Simulation summary

PBEsol gives ordered SrZr$_{0.5}$Ti$_{0.5}$O$_3$ (Fm$\bar{3}$m) (+3% strain applied along the [111] axis) a theoretical bandgap of 2.3 eV.

r2SCAN predicts that Be$_4$TeO$_7$ (F$\bar{4}$3m) has a theoretical bandgap of 2.1 eV.